Simulation summary

W occupying an interfacial Si site in the coincidence-matched Si-terminated CoSi2(111)/β-Si3N4(0001) heterostructure (ground-state solute site, one solute per 0.49 nm² of interface, lattice-matched at 4:1 surface cells with a 0° twist, Si3N4 strained by -1.2% and -1.2%) was studied in r2SCAN (remark: an idealized interface, with no sites tried inside the Si3N4), where its nearest Co neighbour distance from the W solute equals 2.32 Å, its nearest Si neighbour distance from the W solute equals 2.69 Å, its q_Bader of the W solute equals 0.86 e and its Voronoi volume of the W solute equals 14.0 Å³.